DFT results

Task: estimate the r2SCAN result for NbZn5 (space group Cmmm).
Answer: mean imaginary dielectric constant ε₂ due to interband transitions at wavelengths of 800 to 2500 nm 19

Q: What does r2SCAN give for Rh2SnSb (space group #31)?
A: The mean imaginary dielectric constant ε₂ due to interband transitions at wavelengths of 800 to 2500 nm is 19.

Task: estimate the r2SCAN result for LaMnRuC2 (space group #119).
Answer: mean imaginary dielectric constant ε₂ due to interband transitions at wavelengths of 800 to 2500 nm 24

Q: What does r2SCAN give for TiCrC (space group #189)?
A: The mean imaginary dielectric constant ε₂ due to interband transitions at wavelengths of 800 to 2500 nm is 25.

Task: estimate the r2SCAN result for RhSe2 (space group Pnnm).
Answer: mean imaginary dielectric constant ε₂ due to interband transitions at wavelengths of 800 to 2500 nm 17

Q: What does r2SCAN give for Ca3Ni2Cu2Sb4 (space group #164)?
A: The mean imaginary dielectric constant ε₂ due to interband transitions at wavelengths of 800 to 2500 nm is 13.

Q: What does r2SCAN give for YNiC (space group P42/mmc)?
A: The mean imaginary dielectric constant ε₂ due to interband transitions at wavelengths of 800 to 2500 nm is 18.

Task: estimate the r2SCAN result for Y3Pt2Ge4 (space group #12).
Answer: mean imaginary dielectric constant ε₂ due to interband transitions at wavelengths of 800 to 2500 nm 32

Q: What does r2SCAN give for Y3PtIn3Ge2 (space group #189)?
A: The mean imaginary dielectric constant ε₂ due to interband transitions at wavelengths of 800 to 2500 nm is 17.

Task: estimate the r2SCAN result for Ti2V3Mo4 (space group #164).
Answer: mean imaginary dielectric constant ε₂ due to interband transitions at wavelengths of 800 to 2500 nm 55

Task: estimate the r2SCAN result for SmPd2Ge (space group #62).
Answer: mean imaginary dielectric constant ε₂ due to interband transitions at wavelengths of 800 to 2500 nm 32

Q: What does r2SCAN give for Nb3Ru5B2 (space group #127)?
A: The mean imaginary dielectric constant ε₂ due to interband transitions at wavelengths of 800 to 2500 nm is 17.

Task: estimate the r2SCAN result for Pd5Cu2In (space group I4/mmm).
Answer: mean imaginary dielectric constant ε₂ due to interband transitions at wavelengths of 800 to 2500 nm 50

Task: estimate the r2SCAN result for Sr3Al2Ge4 (space group #12).
Answer: mean imaginary dielectric constant ε₂ due to interband transitions at wavelengths of 800 to 2500 nm 22

Q: What does r2SCAN give for Sr2RuIrSi2 (space group #115)?
A: The mean imaginary dielectric constant ε₂ due to interband transitions at wavelengths of 800 to 2500 nm is 16.

Task: estimate the r2SCAN result for TaNbC (space group #156).
Answer: mean imaginary dielectric constant ε₂ due to interband transitions at wavelengths of 800 to 2500 nm 37

Q: What does r2SCAN+rVV10 give for Sr2YPd3Sb4 (space group P-4m2)?
A: The mean imaginary dielectric constant ε₂ due to interband transitions at wavelengths of 800 to 2500 nm is 12.

Q: What does r2SCAN give for Ta10Ge6C (space group P-31m)?
A: The mean imaginary dielectric constant ε₂ due to interband transitions at wavelengths of 800 to 2500 nm is 44.

Q: What does r2SCAN give for SrGe (space group #62)?
A: The mean imaginary dielectric constant ε₂ due to interband transitions at wavelengths of 800 to 2500 nm is 7.7.

Q: What does r2SCAN+rVV10 give for MgNi2Bi4 (space group #63)?
A: The mean imaginary dielectric constant ε₂ due to interband transitions at wavelengths of 800 to 2500 nm is 32.

Q: What does r2SCAN give for FePd2Pt5 (space group I4/mmm)?
A: The mean imaginary dielectric constant ε₂ due to interband transitions at wavelengths of 800 to 2500 nm is 79.

Task: estimate the r2SCAN result for PdPtAl3 (space group #156).
Answer: mean imaginary dielectric constant ε₂ due to interband transitions at wavelengths of 800 to 2500 nm 13

Q: What does r2SCAN give for V2Mo2C3 (space group #12)?
A: The mean imaginary dielectric constant ε₂ due to interband transitions at wavelengths of 800 to 2500 nm is 47.

Task: estimate the r2SCAN result for DyCo2B2 (space group I4/mmm).
Answer: mean imaginary dielectric constant ε₂ due to interband transitions at wavelengths of 800 to 2500 nm 23

Q: What does r2SCAN give for GdTl (space group P4/mmm)?
A: The mean imaginary dielectric constant ε₂ due to interband transitions at wavelengths of 800 to 2500 nm is 27.

Task: estimate the r2SCAN+rVV10 result for Y3As2 (space group #164).
Answer: mean imaginary dielectric constant ε₂ due to interband transitions at wavelengths of 800 to 2500 nm 19

Task: estimate the r2SCAN result for LaPtSiN (space group P4/nmm).
Answer: mean imaginary dielectric constant ε₂ due to interband transitions at wavelengths of 800 to 2500 nm 12

Q: What does r2SCAN give for Nb4CoSi (space group #124)?
A: The mean imaginary dielectric constant ε₂ due to interband transitions at wavelengths of 800 to 2500 nm is 48.

Q: What does r2SCAN give for BaIr4In6 (space group #121)?
A: The mean imaginary dielectric constant ε₂ due to interband transitions at wavelengths of 800 to 2500 nm is 32.

Q: What does r2SCAN give for ordered Ta0.8Nb0.2Mn (space group #123)?
A: The mean imaginary dielectric constant ε₂ due to interband transitions at wavelengths of 800 to 2500 nm is 11.

Q: What does r2SCAN give for V3W4Cr (space group P4/mmm)?
A: The mean imaginary dielectric constant ε₂ due to interband transitions at wavelengths of 800 to 2500 nm is 33.

Task: estimate the r2SCAN result for Zr2PdC (space group Cmcm).
Answer: mean imaginary dielectric constant ε₂ due to interband transitions at wavelengths of 800 to 2500 nm 32